Computed values

Bi2Sb2S3Te3, neutral Bi-on-Te antisite (next to 2 Bi and 1 Sb) in a sheet, 20-atom cell
functional: LDA
remark: doubtful
WF: 5.30 eV

Ir2InGa [P4/mmm], (110) surface, 8.4 Å film
functional: HSE
WF: 4.77 eV

Au5Al, thin film exposing the (10-10) face, about 13 Å thick ({11-20} on the underlying hexagonal axes), with Hg for the outermost Au
functional: BLYP
WF: 4.22 eV

(110) Nb5Ru3 surface [P4/mmm], 4.5 Å film
functional: r²SCAN
WF: 4.25 eV

Fe3CoNi, thin film exposing the (11-20) face, about 7 Å thick, with Al for the outermost Fe
functional: WC
WF: 4.08 eV

(100) TaPd8 surface [I4/mmm], 12.4 Å film
functional: BLYP
WF: 4.32 eV

(001) V5Ru2 surface [C2/m], 13.1 Å film
functional: r²SCAN
WF: 3.81 eV

(100) TiVO4 surface [Pmma], 3.8 Å film
functional: r²SCAN+D3(BJ)-ATM
WF: 4.95 eV

(110) Sc3Au2Cu surface [P4/mmm], 4.7 Å film
functional: r²SCAN
WF: 3.69 eV

In3Cu2Co2Sb3 [P3m1], (11-20) surface, 6.2 Å film
functional: r²SCAN
WF: 4.20 eV

(001) LaZr8 surface [I4/mmm], 6.8 Å film
functional: r²SCAN
WF: 3.40 eV

(100) Co4Ni8Cu surface [C2/m], 3.9 Å film
functional: r²SCAN
WF: 4.28 eV

TaMn, (110) film, about 13 Å thick
functional: r²SCAN
WF: 4.75 eV

BaNi3Ga2 [P-1], (100) surface, 8.2 Å film
functional: SOGGA
WF: 2.88 eV

(100) Zr2MoGe2 surface [P4/mbm], 13.6 Å film
functional: r²SCAN+SOC
WF: 3.95 eV

(001) V8AlGe2 surface [C2/m], 16.8 Å film
functional: GGA-PBEsol
WF: 3.74 eV